DFT results

Formula	Space group	Case	Functional	Result
cubic Cs2GeH6	No. 225	-	PET-MAD-S 1.6+D3(BJ) (machine-learned potential)	lowest optical phonon at the zone centre (negative if imaginary) 68.37 cm⁻¹
cubic TaBe2	No. 227	-	PET-MAD-S 1.6 (machine-learned potential)	lowest optical phonon at the zone centre (negative if imaginary) 151.8 cm⁻¹
cubic AlB3N4	No. 215	-	DFT-PBEsol	lowest optical phonon at the zone centre (negative if imaginary) 454.7 cm⁻¹; mean lattice thermal conductivity at 300 K 136.1 W/(m K); mean lattice thermal conductivity at 300 K with a single isotope of each element 143.5 W/(m K)
ZnGeN2	R-3m	-3.6% biaxial strain in the (0001) plane, other dimensions held	DFT-PBEsol	lowest optical phonon at the zone centre (negative if imaginary) 122.6 cm⁻¹
tetragonal ordered Sc0.5Al0.5N	No. 115	-2.4% biaxial strain in (001), no Poisson relaxation	DFT-PBEsol	lowest optical phonon at the zone centre (negative if imaginary) 258.9 cm⁻¹
TiMo3	P4/mmm	-	PET-OMat-S (machine-learned potential)	lowest optical phonon at the zone centre (negative if imaginary) 173.6 cm⁻¹
trigonal ordered Mg0.5Zn0.5O	No. 156	uniaxial [0001] strain of +3%	DFT-PBEsol	lowest optical phonon at the zone centre (negative if imaginary) 126.8 cm⁻¹; mean lattice thermal conductivity at 300 K 41.73 W/(m K); lattice thermal conductivity across the c axis at 300 K 46.96 W/(m K); lattice thermal conductivity along the c axis at 300 K 31.27 W/(m K); mean lattice thermal conductivity at 300 K with a single isotope of each element 45.25 W/(m K)
rhombohedral W4Nb	No. 166	-	PET-OMAD-S (machine-learned potential)	lowest optical phonon at the zone centre (negative if imaginary) 153.3 cm⁻¹